At the r²SCAN level, α-MoB (ε_[001] = +3%, uniaxial) shows a lattice parameter a of 3.093 Å, a lattice parameter c of 17.48 Å, a mass density of 8.480 g/cc, a ⟨dNN⟩ of 2.084 Å, a distance from boron to the closest atom in its first coordination shell of 1.862 Å and a maximum distance from B to its first-shell neighbors of 1.862 Å. When unstrained MoB (MoB type, I41/amd) is measured, a = 3.11 Å. When unstrained MoB (α, I41/amd) is measured, the density is 8.65 g/cm³.

At the HSE06 level, SrAsH [#160] shows a lattice parameter a of 4.770 Å, a lattice parameter c of 10.21 Å, a mass density of 4.048 g/cc, a ⟨dNN⟩ of 1.949 Å, a distance from arsenic to the closest atom in its first coordination shell of 1.544 Å and a maximum distance from As to its first-shell neighbors of 1.544 Å.